Calculated properties

Compound, Symmetry, Method, Remark, Energy of formation [eV/atom]
LiBiW2O8, I-4, LDA, doubtful: it includes the strain energy of another functional's geometry, -2.26
HfMo₅Ga₂, P-4m2, SOGGA, -, -0.20
Ta₃Mo₃Sb₂, R32, rVV10, -, 0.04
Nb₄V₃WAl₄, P2/m, PBEsol, -, -0.17
YAgP, P-6m2, SevenNet-0 (machine-learned potential), -, -0.78
Y₂ScAlN₄, Pmmm, HSE06, -, -1.48
Ta2W2O11, R-3m, PBEsol, doubtful: it includes the strain energy of another functional's geometry, -2.55
Sb₄O₇, P-1, LDA, -, -1.67
Pt₂CuAl, Pmmm, PET-MAD-S 1.6 (machine-learned potential), -, -0.75
YPdAs, P-6m2, LDA, -, -1.20
Na₂InAlSeS₃, P1, r2SCAN+SOC, -, -1.23
HfSnO₄, C2/m, PBEsol, doubtful: it includes the strain energy of another functional's geometry, -2.46
HfNiPb, F-43m, RPA@r2SCAN, -, -0.36
LaIn₄AgS₈, R3m, WC, doubtful: it includes the strain energy of another functional's geometry, -0.77
K₃Nb₂BiO₉, P-3m1, LAK, doubtful: it includes the strain energy of another functional's geometry, -2.24
WNbS₃Te, P3m1, HSE06+D3(BJ), -, -0.90
ScAlTa₂O₈, P2/m, r2SCAN+rVV10, -, -3.33
In₈NP₇, P-4m2, optB88-vdW, doubtful: it includes the strain energy of another functional's geometry, -0.16
Mg₃AlB₈, P6/mmm, r2SCAN+rVV10, doubtful: it includes the strain energy of another functional's geometry, -0.19
BaCu2Ga, R-3m, SevenNet-l3i5 (machine-learned potential), -, -0.24
inverse perovskite Ba₃PbO, -, MACE-MPA-0 (machine-learned potential), -, -1.40
NbAsP, C2/m, r2SCAN, -, -0.68
ZrW₂S₆, C2/m, r2SCAN+D3(BJ), -, -1.09
Rb2V2BrCl5, Amm2, WC, not the ground state; doubtful: it includes the strain energy of another functional's geometry, -1.52
HfTiN2O, I4mm, WC, -, -2.33
Cd₆S₅Se, R3m, LDA, doubtful: it includes the strain energy of another functional's geometry, -0.63
CuZrP₂, P4/nmm, LDA, -, -0.88
RbSbTe₂, R-3m, r2SCAN, -, -0.61
Sc2SnN3, Immm, PET-OMAD-S (machine-learned potential), -, -1.17
Zr₂Sn, I4/mmm, r2SCAN, -, -0.47
Co₂RhNi₃Mg₆, Immm, PBEsol, -, -0.03
CaAu2Ag2, I4/mmm, PET-OMat-S (machine-learned potential), -, -0.39